Calculated properties

Formula & Space group & Case & lab value & Functional & Remark & Result \\
\hline
TlInSb$_{2}$O$_{8}$ & #5 & - & - & r2SCAN+rVV10 & - & density 7.65 g/cm³; cohesive energy 4.27 eV/atom \\
K$_{2}$PtO$_{3}$ & #12 & no spin & - & r2SCAN+rVV10 & - & volume 13.9 Å³/atom \\
Zn$_{2}$Ni$_{3}$TeO$_{8}$ & #166 & - & - & r2SCAN+U & - & density 6.10 g/cm³; energy above competing phases -14 meV/atom \\
VO$_{2}$ (vanadium dioxide) & #12 & - & - & r2SCAN & - & largest atomic moment 1.08 μB; magnetisation 0.00 T; lead of parallel spins over the best other order -4 meV per magnetic atom \\
Co$_{4}$Fe$_{5}$Ge$_{3}$O$_{16}$ & #8 & - & - & r2SCAN+U & - & largest atomic moment 3.95 μB; magnetisation 0.00 T; lead of parallel spins over the best other order -28.6 meV per magnetic atom \\
RhIr$_{2}$Te$_{3}$Cl$_{3}$ & #12 & - & - & r2SCAN+D4 & - & density 7.57 g/cm³; energy above competing phases 42 meV/atom \\
Lu$_{3}$Ni$_{2}$TaO$_{9}$ & #9 & - & - & r2SCAN+U & - & largest atomic moment 1.67 μB; magnetisation 0.00 T; lead of parallel spins over the best other order -12 meV per magnetic atom \\
LiMn$_{2}$NS & #123 & - & - & r2SCAN & - & spin polarisation of a current along its best direction 0.0 %; largest altermagnetic splitting 0.00 eV; mean altermagnetic splitting 0.000 eV; lead of the best altermagnetic order over the best other -62.2 meV per magnetic atom \\
rhombohedral titanium trifluoride & #167 & - & formation enthalpy -1435 kJ/mol (298 K) & r2SCAN & - & energy of formation -3.65 eV/atom \\
SiB$_{2}$O$_{5}$ & #5 & - & - & PBE & - & volume 23.5 Å³/atom \\
ZnSc2Se4 & Fd-3m & - & - & r2SCAN+rVV10 & - & density 4.76 g/cm³; energy above competing phases 14 meV/atom; cohesive energy 4.62 eV/atom \\
TbMg$_{7}$ & #229 & - & - & PBE & 4f moments left out & net moment 0.00 μB/atom \\
Co$_{3}$Ni$_{2}$Pt & #189 & - & - & r2SCAN & - & net moment 1.27 μB/atom \\
WPN$_{3}$ & #157 & - & - & r2SCAN & - & energy of formation -0.49 eV/atom \\
MgIr$_{5}$B$_{4}$ & #65 & - & - & r2SCAN & - & volume 12.8 Å³/atom \\
orthorhombic AuTe2Br & Cmcm & - & - & r2SCAN+D4 & - & volume 30.9 Å³/atom \\
NiMnTeO$_{6}$ & #102 & - & - & r2SCAN+U & - & volume 10.3 Å³/atom \\
wurtzite MgTe & P63mc & - & - & HSE06 with spin-orbit coupling & - & excess of the least direct gap over the band gap by HSE06 with spin-orbit coupling 0.00 eV; narrowing of HSE06's band gap by spin-orbit coupling 0.27 eV \\
KPt$_{2}$As$_{2}$ & #11 & - & - & r2SCAN & - & net moment 0.00 μB/atom \\
Li2HfTeO6 & R3 & - & - & r2SCAN+D3 & - & net moment 0.00 μB/atom \\
La$_{3}$CBr$_{5}$ & #15 & - & - & r2SCAN+rVV10 & - & volume 29.9 Å³/atom \\
Na2TiO3 & Cmc21 & - & - & r2SCAN & - & electronic permittivity by r2SCAN 2.81 \\
LiBaVS$_{4}$ & #23 & - & - & PBE & - & volume 26.0 Å³/atom \\
BaZn(CO$_{3}$)$_{2}$ & #148 & - & - & PBE0 & - & calculated least direct gap 6.76 eV; density 4.27 g/cm³; energy above competing phases 21 meV/atom \\